First-principles data

According to DFT (PBEsol), TaPt2Pd in Pmmn has a frequency of the lowest Γ-point optical mode (negative values denote imaginary frequencies) of 97.04 1/cm.
At the DFT (r2SCAN) level, Hg3BiI3 in Pm shows a mean separation ⟨d⟩ between mercury and its 2 closest neighbors of 2.819 Å.
According to DFT (PBEsol), SrMg2InGe in I4mm (remark: without LO-TO splitting) has a top zone-centre optical mode of 254 1/cm.
At the r²SCAN+D3(BJ)-ATM level, Ti2ZnGa3 in P2/m shows a DOS within ~0.4 eV of EF of 0.404 states/eV per atom.
According to optB86b-vdW, Zn2OS in I-42d has a directionally averaged hole effective mass (harmonic mean) of 0.417 mₑ.
According to DFT (PBEsol), a neutral Li-on-La antisite in LiLa2RuO6 in P21/c (40-atom cell) (remark: not the ground state) has a total spin moment ms of the cell of 10 μ_B and a largest local spin magnetic moment μ_spin of 1.415 μ_B.
At the DFT (PBEsol) level, ScPt2Zn in P63/mmc shows a single-crystal elastic constant C33 of 241.4 GPa, a single-crystal elastic constant C44 of 38.27 GPa, a Poisson's ratio (Hill) of 0.366, a longitudinal sound velocity vl (polycrystalline) of 4.248 km s⁻¹, a polycrystalline transverse sound velocity of 1.953 km s⁻¹ and a Debye temperature (elastic) of 256.6 K.
When CdGeAs2 (I-42d) is measured, the refractive index is 3.55 (chalcopyrite, at 10600 nm). According to DFT (PBEsol), chalcopyrite CdGeAs2 in I-42d has a R at 589 nm of 39.42 %, a refractive index at a wavelength of 589 nm of 3.471, an extinction coefficient κ (λ = 589 nm) of 1.711, a refractive index at a wavelength of 193 nm of 1.152 and an extinction coefficient κ (λ = 193 nm) of 2.346.
At the DFT (r2SCAN) level, a neutral vacant Al site in ordered In0.8Al0.2Sb in I-4 (40-atom cell, from the pure elements) (remark: doubtful) shows an E_f of 2.7 eV.
According to PET-MAD-S 1.6 (machine-learned potential), Zn-site Al in NbPt9Zn2 in P4/mmm (1 in 4) has a substitution energy E_sub of -1.2 eV.
At the optB88-vdW level, a nanosheet of CaTlSCl in R3m (2 layers) shows a me* of 1.03 mₑ.
According to DFT (PBEsol), the (100) face of MgHg2Zn2Te5 in Imm2 (8.9 Å film) has an ionization potential of 5.1 eV.